Simulation summary

rhombohedral ordered Mg0.5Zn0.5S0.25Te0.75 [R3m] | PBEsol | shear modulus (Hill average): 16.03 GPa | Young's modulus (Hill average): 42.95 GPa | elastic constant C11: 66.33 GPa | elastic constant C12: 31.97 GPa | elastic constant C13: 30.05 GPa